First-principles data

- SnPb5C2 (I-4): r²SCAN ρ_calc 8.805 g/cc, average nearest-neighbour interatomic distance 2.507 angstrom, a-axis length 6.237 angstrom, c-axis length 11.43 angstrom, average nearest-neighbor distance around C (CN = 4) 2.359 angstrom
- SrCaLi2P2 (P-3m1): MS2 computed direct band gap 1.883 eV